Hf$_2$Pd$_3$Pt$_3$ [Pmmm, #47] by DFT-r2SCAN -> bare Drude plasma energy 2.41 eV, unscreened plasma energy (minimum over polarisation directions) 2.33 eV, position of the lowest plasmon resonance 21.70 eV, total solar absorptance of an opaque surface 45 %, VLT (10 nm film) 9 %, hyperbolic spectral bandwidth Δ(ħω) 0.00 eV
Sr$_2$CoInO$_5$ [Cmc2$_1$, #36] by r2SCAN+U shifted to the HSE06 gap -> long-wavelength limit of the optical refractive index n$_∞$ 2.02, electronic dielectric constant 4.07, refractive index at 589 nm 2.09, zero-frequency electronic birefringence Δn(0) 0.008, Δn(589 nm) 0.016, Abbe number V$_d$ 17
C$_8$H$_6$O$_5$Pb [P2$_1$/c, #14] by DFT-HSE06 -> theoretical VBM–CBM gap 4.2 eV
CrMnFeGe [F$\bar{4}$3m, #216] by DFT-r2SCAN -> closest Cr–Ge contact distance 2.54 Å, closest Cr–Mn contact distance 2.54 Å, closest Mn–Fe contact distance 2.54 Å
CdMnO$_2$Cl [P2$_1$/m, #11] by DFT-HSE06 -> theoretical minimum vertical gap between the valence and conduction bands 3.21 eV
YScSn$_2$ [Pmc2$_1$, #26] by DFT-r2SCAN -> CIELAB lightness 73, redness (a*) 2, b* (CIELAB color) -1, chroma in the CIE L*a*b* colour space 2
Hf$_4$AlGe [P4/mcc, #124] by DFT-r2SCAN -> abs. cross section per particle volume (small sphere in water, 400–700 nm) 15 μm²/μm³, abs. cross section per particle volume (small sphere in water, 700–1350 nm) 6.3 μm²/μm³
Am$_2$BN$_2$I [P2$_1$/m, #11] by DFT-r2SCAN -> americium 6d occupation number per atom 1.1, centroid of the occupied Am 6d PDOS (E$_{VBM}$ = 0) -4.73 eV, americium 5f occupation number per atom 6.9, centroid of the occupied Am 5f PDOS (E$_{VBM}$ = 0) -0.43 eV, boron 2p occupation number per atom 1.4, centroid of the occupied B 2p PDOS (E$_{VBM}$ = 0) -5.61 eV
Fe2Al5 [P63/mmc] by DFT-r2SCAN -> E$_f$ -0.2 eV/atom; vs observed: Fe2Al5 (Cmcm): formation enthalpy -178 kJ/mol, or -0.263 eV/atom (298 K, reaction of elemental powders, possibly incomplete, DSC reaction synthesis)
Cr$_3$Ga$_4$ [C2/m, #12] by DFT-r2SCAN -> (ρλ)_max (worst transport axis) 77.1 ×10⁻¹⁶ Ω m²
Li$_4$Ba$_2$SrP$_4$ [Immm, #71] by DFT-r2SCAN -> atomic volume 22 Å3/atom
Y3MgIr2PdZn2 [Amm2] by DFT-r2SCAN -> atomic volume 20 Å3/atom
CsNaTlCl6 [Cm] by r2SCAN+rVV10 -> theoretical E$_g$^SOC 0.00 eV
NaCa2C3H [P4/mbm] by DFT-r2SCAN -> E(VB) − E(VB−1) 1.65 eV
Li3Ni5OF11 [P1] by r2SCAN+U -> E$_f$ -2.4 eV/atom
LiSr$_4$Mo$_3$O$_{12}$ [Im$\bar{3}$m, #229] by r2SCAN+U -> mean Li Bader volume 3.0 Å^3, mean Sr Bader volume 16.3 Å^3, mean Mo Bader volume 8.9 Å^3, mean O Bader volume 13.2 Å^3
C$_{18}$H$_{30}$Ni$_2$O$_{24}$Zn [C2, #5] by r2SCAN+U+rVV10 -> m$_e$* at 2° from c 24 m_0
CuAu3Te2 [R-3m] by r2SCAN+rVV10 -> tellurium 5p occupation number per atom 4.4, centroid of the occupied Te 5p PDOS (E$_{VBM}$ = 0) -3.07 eV
V$_{13}$W$_3$ [Amm2, #38] by DFT-r2SCAN -> ε$_1$ at 633 nm 2.9, ε″(633 nm) 23
Hf$_2$AlN [R$\bar{3}$m, #166] by DFT-r2SCAN -> closest Hf–N contact distance 2.24 Å, closest Hf–Al contact distance 2.95 Å
C$_8$H$_{12}$O$_6$P$_2$ [P2$_1$/c, #14] by r2SCAN+rVV10 shifted to the HSE06 gap -> direct absorption edge (α = 1 μm⁻¹) 5.54 eV, theoretical optical absorption onset relative to E$_g$ 0.04 eV, direct absorption edge (α = 10 μm⁻¹) 5.54 eV, absorption coefficient at 589 nm from direct transitions 0.00 per μm, ideal PCE at 0.5 μm absorber thickness (direct transitions only) 0.0 %
RbTl2In3F12 [R-3m] by DFT-r2SCAN -> hole eff. mass (ab plane) 19 m_0, hole effective mass along the c axis 46 m_0
Sc$_8$C$_3$NS$_4$ [R$\bar{3}$m, #166] by DFT-r2SCAN -> atomic volume 15 Å3/atom
Zr$_2$Si [I4/mcm, #140] by DFT-r2SCAN (remark: metallic, and in good metals electrons carry most of the heat) -> carrier thermal conductivity at 300 K according to the Wiedemann–Franz law 36 W/m-K, Pugh's ratio B/G 1.38, longitudinal sound velocity 6.56 km s⁻¹, v$_t$ 3.98 km s⁻¹, average acoustic velocity 4.40 km s⁻¹, θ$_D$ 487 K, lower limit of lattice thermal conductivity 1.1 W/m-K
Ti$_3$VN$_4$ [Cmmm, #65] by DFT-r2SCAN -> mean Bader effective charge Q$_B$ of Ti 1.87 e, mean Bader effective charge Q$_B$ of V 1.58 e, mean Bader effective charge Q$_B$ of N -1.80 e
LiMgPdF$_6$ [P4$_2$nm, #102] by DFT-r2SCAN -> closest Mg–F contact distance 1.94 Å, closest Pd–F contact distance 1.94 Å, closest Li–F contact distance 1.95 Å
CaMgSi2P4 [I-4] by DFT-r2SCAN (remark: elastically unstable) -> C11 151 GPa, C12 53.8 GPa, C13 52.1 GPa, C33 47.3 GPa, C44 38.8 GPa, C66 -2.9 GPa
Cs$_2$USb$_2$S$_6$ [C2/m, #12] by r2SCAN+rVV10 shifted to the HSE06 gap -> long-wavelength limit of the optical refractive index n$_∞$ 2.38, electronic dielectric constant 5.67, refractive index at 589 nm 3.00, zero-frequency electronic birefringence Δn(0) 0.171, Δn(589 nm) 0.859, direct absorption edge (α = 1 μm⁻¹) 2.01 eV
Rb$_2$Li$_2$ThTe$_4$ [C2/m, #12] by r2SCAN+rVV10 -> C11 49.7 GPa, C12 12.4 GPa, C13 15.5 GPa, C22 51.6 GPa, C23 15.6 GPa, C33 38.4 GPa
KCe$_2$InBr$_8$ [P2/m, #10] by r2SCAN+U -> CBM effective mass 40.00 m_0
RbKSiSeS2 [C2/m] by DFT-HSE06 -> theoretical minimum vertical gap between the valence and conduction bands 3.61 eV, theoretical E$_g$^SOC 3.39 eV
Ca$_2$NiSn$_2$ [Pmmn, #59] by DFT-r2SCAN -> g(E$_F$) 0.47 per eV per atom